Simulation summary

formula  symmetry  expt.  functional  ΔH<sub>f</sub> [eV per atom]
VHg<sub>3</sub>O<sub>2</sub>F<sub>6</sub>  R-3m, #166  -  r2SCAN+U+rVV10  -1.89
SbPCl10  P4/n  -  r2SCAN+D4  -0.91
rutile-type IrO<sub>2</sub>  -  formation enthalpy = -57.7 kcal/mol (TiO2 type, 298 K)  r2SCANh  -0.92
In<sub>2</sub>LuGdLi<sub>4</sub>  P4/mmm, #123  -  DFT-r2SCAN  -0.33
MgCuTe<sub>2</sub>  I-42d, #122  -  DFT-PBE  -0.37
SnRhTlBr<sub>6</sub>  R3, #146  -  vdW-DF-cx  -0.62
Ac2MgAg  Fm-3m  -  DFT-r2SCAN  -0.13
Be<sub>4</sub>MgO<sub>5</sub>  P2<sub>1</sub>, #4  -  DFT-r2SCAN  -2.92
VSnCl<sub>8</sub>  P2/m, #10  -  r2SCAN+U+rVV10  -1.15
W<sub>2</sub>PaYN<sub>6</sub>  Imm2, #44  -  DFT-r2SCAN  -1.18
tetragonal BiOI  P4/nmm, #129  -  r2SCANh  -1.02
NiRe  Pmma, #51  -  DFT-r2SCAN  -0.02
Zr<sub>2</sub>CsN<sub>3</sub>  I4/mmm, #139  -  DFT-PBE  -1.16
GaInTl<sub>2</sub>Te<sub>4</sub>  I-42m, #121  -  DFT-HSE06  -0.46
In2Te2Se  Imm2  -  r2SCAN+rVV10  -0.49
ZrTi4N4  I4/m  -  DFT-r2SCAN  -1.77
LaI<sub>2</sub>  P2<sub>1</sub>/m, #11  -  r2SCAN+rVV10  -1.61
MoO<sub>3</sub>  P2<sub>1</sub>/m, #11  MoO3 (orthorhombic MoO3 type, Pnma): formation enthalpy = -180.3 kcal/mol (298 K)  r2SCAN+rVV10  -2.03
Al<sub>2</sub>O<sub>2</sub>ClF  P2<sub>1</sub>/m, #11  -  vdW-DF-cx  -2.93
InAlSb2  I-42d  -  DFT-r2SCAN  -0.26
BaTaCN  P4/nmm  -  DFT-HSE06  -0.77
Cd2Ru2O7  Fd-3m  -  DFT-r2SCAN  -1.21
NbSe<sub>2</sub>I<sub>2</sub>  P-1, #2  -  r2SCAN+rVV10  -0.68
Cs3BeHBr4  C2/m  -  HSE06+D3  -1.52
In<sub>2</sub>AuEu  Cmcm, #63  -  DFT-PBE  -0.56
NiBaGe  Pnma, #62  -  DFT-r2SCAN  -0.55
Lu2Ti2O5Se2  Cmmm  -  DFT-r2SCAN  -3.04
ErIr2B2  Fddd  -  DFT-PBE  -0.73
AlGaO<sub>3</sub>  R-3, #148  -  DFT-PBE  -2.38
CrLiF<sub>4</sub>  P2/c, #13  -  r2SCAN+U  -3.09
ScFe2Si2  Pbcm  -  DFT-PBE  -0.69
L21 AlZrCu<sub>2</sub>  -  -  DFT-r2SCAN  -0.39